Computed values

InP (indium monophosphide), La-on-In substitution (LaIn), charge state 0, 1×10²⁰ defects per cm³
functional: PBEsol (partly with r²SCAN force constants) + T-matrix and Boltzmann transport
remark: the same calculation in r2SCAN missed its lab check; from a small supercell, whose images affect the defect strongly
κ_lat(200 K): 22.3 W m-1 K-1
κ_lat(400 K): 13.0 W m-1 K-1
κ_lat(600 K): 9.07 W m-1 K-1

scandium nickel arsenide (ScNi4As2) [P42/mnm, No. 136], geometry optimized at the r²SCAN level
functional: HSE06 hybrid DFT
areal ballistic conductance for transport normal to the (001) plane: 0.635 ×10¹⁵ S/m²
areal ballistic conductance for transport normal to the (100) plane: 0.396 ×10¹⁵ S/m²
areal ballistic conductance for transport normal to the (110) plane: 0.429 ×10¹⁵ S/m²
areal ballistic conductance for transport normal to the (101) plane: 0.591 ×10¹⁵ S/m²
areal ballistic conductance for transport normal to the (111) plane: 0.559 ×10¹⁵ S/m²

Pca2₁ HfO2 with 18.8% Sn on the cation sites, unstressed, a single quasi-random Hf26Sn6O64 supercell, uniform P reversal in which polar and spacer layers trade places
functional: HSE06 on r²SCAN+rVV10 geometries
computed E_gap (at the transition state): 5.60 eV

reaction of [Sn(H2O)5]²⁺ with C6H4N3⁻ in water to give [Sn(C6H5N3)(OH)(H2O)2]⁺ and 2 H2O, ligand, in any protonation state: benzotriazole
functional: r²SCAN-D4/SMD//B3LYP-D4 with 12 explicit outer waters
remark: the same calculation in ωB97M-V/SMD missed its lab check; the method's mean absolute error on like measurements is 1.9 log units
binding constant expressed as log10 K at 25 °C: 2.4

low-density non-crystalline InGaZnO4 (mass density 4.75 g/cm³), O atom (bonded to 1 In, 1 Ga and 1 Zn; to 2 In, 1 Ga and 1 Zn without the defect; 2.79 Å from the defect) at an O vacancy holding one H (charge -1; as H on metal; the missing O was bonded to 3 In; nearest metals In at 1.6 Å, In at 1.9 Å, In at 2.1 Å, Zn at 3.0 Å and Zn at 3.3 Å)
functional: r2SCAN meta-GGA
remark: not checked against measurements; a learned potential made the glass; it may ionize in a larger cell; metals trap two of the electrons, and in HSE06 such forms are almost never as stable as charge +1; without the cell's charged background, about 0.2 eV higher per unit of positive charge; with the core hole its sign may differ
initial-state chemical shift of the O 1s binding energy from its mean in the defect-free film: -0.57 eV
defect-induced initial-state shift in the O 1s binding energy of the same atom: -0.80 eV

the transition state of the gas-phase silylation RuCp2 + SiH4 → Ru(SiH3)Cp + CpH, singlet path, step 1 of 2
functional: ωB97X-D3(BJ)
absolute value of the imaginary frequency: 228 1/cm
Ru···H separation in the additional bonding contact between the reactants: 1.98 Å
Mayer bond order (MBO) of the additional Ru–H bond linking the reactants: 0.20
sum of Hirshfeld charges on the atoms of the first reactant: 0.08 e

wurtzite Al0.67Sc0.33N alloyed with Ga at 16.7% of the cation sites, zero external stress, single Al24Sc16Ga8N48 SQS cell, concerted ferroelectric switching via layered hexagonal geometry
functional: r²SCAN+rVV10
c-axis spontaneous polarization, half the polarization change on switching: 112.8 μC/cm²
average anion displacement relative to the cations: 1.090 Å
Z* of an anion averaged over its travel: -3.02 e

reaction Ru(cymene)(tmm)* → Ru(CH2C(CH)CH2)(cymene)* + H* on Ru(0001), cymene: p-cymene, tmm: trimethylenemethane
functional: harmonic transition-state theory on RPBE//rev-vdW-DF2
remark: the path may rise further; only an estimate, as no saddle converged
log10 of the reverse reaction rate per site in s⁻¹ at unit coverages and 300 °C: -12.7
log10 of the probability of reaction per surface impingement from the gas at 300 °C: -14.1

gaseous Zr(NMe2)(OH)2⁺, singlet, cation of: (dimethylamido)dihydroxozirconium
functional: ωB97X-D3(BJ)
r(Zr-N): 1.958 Å
distance between the central Zr atom and a coordinating O atom: 1.893 Å
N–Zr–O interatomic angle: 111 °
O–Zr–O angle: 125 °

reaction Pt(CH3)3Cp(g) + 1/3 Si3H8(g) → PtSi(s) + CpH(g) + 3/2 C2H4(g) + 7/3 H2(g)
functional: rev-vdW-DF2
remark: this method missed its lab check, putting depositions too far uphill
ZPE-uncorrected reaction energy (electronic energies only): -1.37 eV
ΔG_rxn (200 °C, each gas at 1 bar): -3.66 eV
ΔG_rxn (300 °C, each gas at 1 bar): -4.07 eV
ΔG_rxn (400 °C, each gas at 1 bar): -4.47 eV

Pca2_1 HfO2:Si with 6.25% Si on the cation sublattice and 1.56% uncompensated O vacancies on the O sublattice, unstressed, a single quasi-random Hf30Si2O63 supercell, uniform P reversal in which polar and spacer layers trade places
functional: GGA-PBEsol
remark: not checked against measurements
ΔE between final and initial polarization states, E_final − E_initial, with dopants kept on their original sites: 24.6 meV per formula unit
c-axis spontaneous polarization, half the polarization change on switching: 42.9 μC/cm²

amorphous 3:1:2 indium-gallium-zinc oxide, O atom (bonded to 2 In and 1 Ga; 3.56 Å from the defect) at an O vacancy (charge 0; the missing O was bonded to 4 In; nearest metals In at 1.7 Å, In at 2.1 Å, In at 2.2 Å, In at 2.4 Å and Ga at 3.4 Å)
functional: HSE06 on r²SCAN geometries
remark: such values missed their lab check; a learned potential made the glass; includes a lasting rearrangement of the glass
C_Q (e²qQ/h) of ¹⁷O: 5.27 MHz

intermetallic LaHg3 [P63/mmc, No. 194], geometry optimized at the r²SCAN level
functional: LAK
⟨v_F⟩: 5.22 ×10⁵ m/s

alpha-quartz SiO2 [P3221], C on O's site next to N on O's site, charge 0, spin 1/2, about C1 symmetry, nucleus: Si with 3 O at 1.62 to 1.64 Å and 1 C at 1.87 Å, 1.87 Å from the atom with the most spin
functional: r²SCAN on HSE06 geometries
Voronoi spin population of the atom: 0.020 electrons

GaCl3 adsorbed on Si0.5Ge0.5(100)-(2×1), with one H on each dimer atom, coverage 0.82 per nm², intact
functional: ωB97M-V//r²SCAN+rVV10
remark: not checked against measurements; one random arrangement of the alloy; counts from the monomer, though the vapour can be largely dimers; at best metastable, as a reacted form is lower in r2SCAN+rVV10
E_ads (negative for stable adsorption): -0.77 eV

M-phase (P21/c) HfO2 (-101) film with 8 layers of metal ions and vacuum on both sides, O → NH substitution, 3 per 35 Å² on each side
functional: r²SCAN+rVV10
remark: not checked against measurements; sensitive to the arrangement of H
vacuum-level difference ΔE_vac between the two sides (absolute value): 0.01 eV
IP − IP_bare (each from the bulk valence band edge and averaged over both faces): -1.61 eV

amorphous Ga2O3, O atom (bonded to 3 Ga; 2.93 Å from the defect) at an O vacancy (charge +2; the missing O was bonded to 3 Ga; nearest metals Ga at 2.0 Å, Ga at 2.1 Å, Ga at 2.7 Å, Ga at 3.0 Å and Ga at 3.0 Å)
functional: r2SCAN meta-GGA
remark: such values missed their lab check; a learned potential made the glass
C_Q (e²qQ/h) of ¹⁷O: 5.57 MHz
quadrupolar asymmetry: 0.73

F-terminated amorphous Al2O3 (7.2 F nm⁻²), surface Al atom (bonded to 4 O and 2 F; 2.7 Å below the surface's top heavy atom)
functional: r²SCAN on r²SCAN+rVV10 geometries
remark: one small patch, and a learned potential made the glass; the surface is metastable, as it has a lower form
Bader charge on Al in the ground state: 2.53 e
Q_Bader of Al (final state, incl. core-hole charge): 3.02 e

BN [F-43m], Zn on B's site, in its lowest form at each charge
functional: r2SCAN meta-GGA
remark: not checked against measurements
minimum eigenvalue of the elastic dipole tensor P(q = +1), electron chemical potential at the VBM (positive for a defect that expands the host): 20.5 eV
elastic dipole P_mid (intermediate eigenvalue, positive for outward expansion of the crystal), charge +1, E_F = VBM: 21.0 eV
largest elastic dipole eigenvalue at charge +1, Fermi energy at the valence-band maximum (positive if the lattice expands): 28.0 eV

gas-phase reaction NbF5(AsH3) → NbF5 + AsH3
functional: ωB97M-V//PBE0-D3(BJ)
remark: not checked against measurements
enthalpy of bond dissociation at 298 K: 35.0 kJ mol⁻¹
Gibbs energy change on reaction at 298 K and 1 bar: -8 kJ mol⁻¹
Gibbs energy change on reaction at 500 K and 1 bar: -39 kJ mol⁻¹
Gibbs energy change on reaction at 700 K and 1 bar: -69 kJ mol⁻¹

amorphous In-Ga-Zn oxide (In:Ga:Zn = 1:1:2), O atom (bonded to 2 In, 1 Ga and 1 Zn; 3.99 Å from the defect) at interstitial H (charge +1; as a hydroxyl; nearest metals Zn at 2.5 Å, Zn at 2.6 Å, Zn at 2.6 Å, Zn at 2.9 Å and Zn at 3.0 Å)
functional: r2SCAN meta-GGA
remark: such values missed their lab check; a learned potential made the glass; includes a lasting rearrangement of the glass
C_Q (e²qQ/h) of ¹⁷O: 2.23 MHz
quadrupolar asymmetry: 0.20

gas-phase reaction Al(C2H5)2(CH3O) → AlH(C2H5)(CH3O) + C2H4
functional: ωB97M(2)//PBE0-D3(BJ)
remark: the same calculation in ωB97M-V missed its lab check on main-group barriers
activation enthalpy at 298 K (one step): 156.0 kJ mol⁻¹

the bcc Mo(110) / 4 atomic planes of hcp Ti(0001) / bcc Mo(110) junction, listed from the bottom up, matched at 15:14:15 surface cells, strained by up to 0.9%, close-packed rows parallel
functional: r2SCAN meta-GGA
remark: this method missed its lab check; an idealized interface
W_ad of the Ti/upper Mo interface: 4.77 J/m²

O vacancy in an W(110)–a-HfO2–W(110) sandwich containing 6.2 surplus O atoms per nm², in the a-HfO2 dielectric, 5.7 Å from the terminating plane of the electrode at interface 1, first shell of 4 Hf, density per area 8.8×10¹³ cm⁻²
functional: r2SCAN meta-GGA
remark: one site in one model; includes another atom's leaving its site; includes a wider rearrangement of the stack; not checked against measurements
formation energy at the Fermi energy of the electrode, using the O2 molecule as the chemical potential reference: 5.02 eV
ΔE(O at this site → O interstitial inside the metal electrode), negative if downhill: 5.09 eV
O transfer energy from this site to the nearer interface (negative = favourable): 1.01 eV